First-principles data

Ca2O6SbSc [P2_1/c], (010) slab, film thickness 5.6 Å by HSE06 → calculated band gap 4.1 eV
CrMnRuSb [F-43m], (110) slab, film thickness 4.3 Å by HSE06 → calculated band gap 0.0 eV
ordered ZrS1.5Se0.5 [C2/m], sheet, 2L by HSE06+D3 → calculated band gap 1.5 eV
ordered Sn0.6Si0.2Ge0.2 [R3m] by HSE06 → calculated band gap 0.0 eV
Au6NiPd [I4/mmm] by HISS → calculated band gap 0.0 eV
L12 Pt3Sn [Pm-3m] by HSE06 → calculated band gap 0.0 eV
Zn4As5P3 [P1] by GW (G0W0@r2SCAN) → calculated band gap 1.9 eV
CoNi2, (001) film, thickness ≈ 12 Å, indexed as {111} in the underlying cubic cell by TASK → calculated band gap 0.0 eV